compound; symmetry; functional; ΔHf [eV atom⁻¹]
RbBa₄Zn₂Al₃Bi; P6̄m2; DFT (r2SCAN); -0.4
LaPd₂Al₃; P6/mmm; DFT (r2SCAN); -0.9
ThTe2; P-62m; r2SCAN+rVV10; -1.4
Y₃Cu₂Si₄; P6̄2m; DFT (r2SCAN); -0.8